Formula & Space group & Case & Method & Remark & Result & experiment \\
\hline
RuIrSi2 & P4/mmm & (110) surface, 10.5 Å film & GGA-PBEsol & - & γ$_{surf}$ 0.84 J m-2 & - \\
Al$_{2}$In$_{2}$Sb$_{3}$N & Cmm2, no. 35 & - & rev-vdW-DF2 & doubtful: this method may have relaxed the cell to another structure than the given one & DOS near E$_{F}$ (about ±0.4 eV) 0.312 states/eV per atom & - \\
α-quartz SiO2 & P3121 & neutral Si vacancy, 27-atom cell & GGA-PBEsol & - & total spin moment per cell 4 μ_B; largest local magnetic moment (spin contribution) 0.828 μ_B & - \\
Al$_{3}$In & I4/mmm, no. 139 & Pb$_{In}$, substituted fraction x = 1/9 & r2SCAN+D3(BJ) & doubtful & DOS near E$_{F}$ (about ±0.4 eV) 0.365 states/eV per atom & - \\
Hf$_{2}$Sn$_{2}$Te$_{3}$SSe$_{4}$ & P1, no. 1 & - & PET-OMat-S (machine-learned potential) & - & formation energy per atom -0.53 eV/atom & - \\
(1 1 0) CsCl-type cobalt monosilicide surface & - & 11.8-Å-thick slab & PET-OMat-S (machine-learned potential) & - & γ$_{surf}$ 0.82 J m-2 & - \\
In$_{4}$Ga$_{3}$P$_{6}$As & Cm, no. 8 & Pb$_{In}$ (site 3 of 4), dopant: Pb, 25% & GGA-PBE & - & calculated largest gap near E$_{F}$ 0.300 eV; calculated gap between the highest occupied and lowest unoccupied levels 0.000 eV & - \\
(1 1 0) Sn$_{4}$Ge$_{3}$ surface & C2/m, no. 12 & 8.0-Å-thick slab & LDA & - & E$_{vac}$ − E$_{F}$ 4.33 eV & - \\
TaNbTe$_{8}$ & P422, no. 89 & Ta$_{Nb}^{0}$, 40-atom host supercell & GGA-PBEsol & - & average outward breathing displacement of the defect's nearest neighbours -0.001 Å; largest displacement magnitude among host-lattice atoms 0.054 Å & - \\
(0 0 1) C54-titanium disilicide surface & - & 6.4-Å-thick slab & PET-MAD-S 1.6 (machine-learned potential) & - & γ$_{surf}$ 1.97 J m-2 & - \\
W3GeSi5 & C2 & - & GGA-PBE & doubtful: it includes the strain energy of another functional's geometry & formation energy per atom -0.16 eV/atom & - \\
GePbCSn & R3m, no. 160 & - & LDA & - & DOS near E$_{F}$ (about ±0.4 eV) 0.231 states/eV per atom & - \\
YSc2InN4 & Pmm2 & neutral Sc-on-Y antisite, under +2% of biaxial strain in the (001) plane (on the ordered crystal's own axes), 32-atom cell, from the pure elements & AM05 & - & formation energy E$_{f}$ -0.28 eV & - \\
(1 0 0) RbKS$_{3}$ surface & Cmc2$_{1}$, no. 36 & 11.0-Å-thick slab & HSE06@PBE & - & calculated E$_{g}$^dir 2.474 eV & - \\
BaZnOSe & Pm, no. 6 & - & PW91 & doubtful: it includes the strain energy of another functional's geometry & formation energy per atom -1.76 eV/atom & - \\
moly disulfide (MoS$_{2}$) & - & Fe$_{Mo}$ in a sheet, dopant: Fe, 25% & LDA & - & CBM depth below vacuum 5.12 eV & - \\
manganese metagermanate ilmenite & - & O$_{i}^{0}$, 40-atom host supercell & GGA-PBEsol & - & total spin moment per cell 0.000 μ_B; largest local magnetic moment (spin contribution) 4.390 μ_B & - \\
HfTiN & Pmn21 & (100) surface, 4.7 Å film & MACE-MPA-0 (machine-learned potential) & - & γ$_{surf}$ 2.19 J m-2 & - \\
(11-20) In$_{2}$PSb surface & P3m1, no. 156 & 4.4-Å-thick slab & HSE06+D3(BJ) & - & E$_{vac}$ − E$_{VBM}$ 5.66 eV & - \\
tetragonal cesium hydrogen fluoride & - & - & GGA-PBEsol & - & unit cell dimension a 6.103 Å; c lattice constant 7.692 Å & a = 6.14, c = 7.84 Å (α, 313 K) \\
Y$_{2}$HfZrO$_{7}$ & Imma, no. 74 & - & GGA-PBE & - & CBM effective mass 0.70 m_e & - \\
InGa$_{4}$N$_{5}$ & R3m, no. 160 & Zn$_{Ga}$ (site 2 of 4), substituted fraction x = 1/12 & GGA-PBEsol & doubtful: it includes the strain energy of another functional's geometry & ΔE$_{sub}$ 2.14 eV & - \\
Al2NP & R3m & (11-20) surface, 6.9 Å film & GGA-PBE & - & γ$_{surf}$ 0.47 J m-2 & - \\
Na2ClBr & R-3m & - & r²SCAN & - & formation energy per atom -1.99 eV/atom & - \\
SnMoSe4 & P21/m & - & revPBE & doubtful: it includes the strain energy of another functional's geometry & formation energy per atom -0.25 eV/atom & - \\
(1 1 0) cubic trilithium antimonide surface & - & 13.9-Å-thick slab & HSEsol & - & CBM depth below vacuum 2.66 eV & Li3Sb (hexagonal, P63/mmc): electron affinity 2.9 eV (n-type photocathode) \\
bcc elemental lithium & - & Va$_{Li}^{0}$, 54-atom host supercell & GGA-PBE & - & average outward breathing displacement of the defect's nearest neighbours -0.194 Å; largest displacement magnitude among host-lattice atoms 0.194 Å & - \\
SnO2 & P63mc & sheet, 1 layer & GLLB-SC & - & CBM effective mass 0.40 m_e & - \\
Mg$_{3}$ZnS$_{2}$Se$_{2}$ & Fmm2, no. 42 & - & LAK & doubtful: it includes the strain energy of another functional's geometry & E$_{mix}$ (ref. Zn$_{2}$SSe and Mg$_{2}$SSe, both P-4m2) 6.383 meV atom⁻¹ & - \\
In$_{2}$GaAl$_{2}$AsSb$_{4}$ & C2, no. 5 & - & PET-OMAD-S (machine-learned potential) & - & atomic volume 29.7 Å³/atom & - \\
(1 1 0) zircon-type lutetium(III) phosphate surface & - & 7.2-Å-thick slab & r²SCAN & - & γ$_{surf}$ 1.14 J m-2 & - \\
SrCu$_{2}$S$_{2}$ & I4/mmm, no. 139 & P$_{S}$, substituted fraction x = 1/10 & GGA-PBEsol & - & ΔE$_{sub}$ 1.37 eV & - \\